We ran HSE06 on wurtzite Al0.67Sc0.33N with Ca on 4.17% of the cation sites and Ti on 4.17% of the cation sites (stress-free, one quasi-random Al28Sc16Ti2Ca2N48 cell, single domain) (remark: not checked against measurements) and found that its stiffness coefficient C11 is 291 GPa, its stiffness coefficient C12 is 147 GPa, its stiffness coefficient C13 is 132 GPa, its stiffness coefficient C33 is 191 GPa and its stiffness coefficient C44 is 99 GPa.